Simulation summary

Ca2HfO4 in P4_2/ncm by hybrid DFT (HSE06) -> calculated E_g 5.4 eV
CuZn2GaTe4 in I-42m by r²SCANh -> calculated E_g 1.7 eV
InGeSe in R-3m by G0W0 with spin-orbit coupling -> calculated E_g 0.8 eV
SbSe in P-3m1 by hybrid DFT (HSE06) -> calculated E_g 0.0 eV
ordered Mg0.25Cd0.25Zn0.5Se in I-42m by hybrid DFT (HSE06) -> calculated E_g 2.4 eV
KTl(CN)4 in I4_1/a by r²SCAN+rVV10 -> calculated E_g 5.9 eV
Ti3SnO8 in Immm by DD-r²SCANH with spin-orbit coupling -> calculated E_g 3.7 eV
Pr2C2Te in C2/c by hybrid DFT (HSE06) (remark: 4f levels left out) -> calculated E_g 0.0 eV